Computed values

α-GaN, scandium–nitrogen defect pair (Sc_Ga–N_i), charge +1, spin 1, about Cs symmetry, nucleus: Ga with 4 N at 1.95 to 1.96 Å, 3.62 Å from the atom with the most spin
functional: r2SCAN on HSE06 geometries
nuclear quadrupole coupling constant (NQCC) of gallium-69: 1.59 MHz
spin density integrated over the atom's Voronoi cell: 0.000 electrons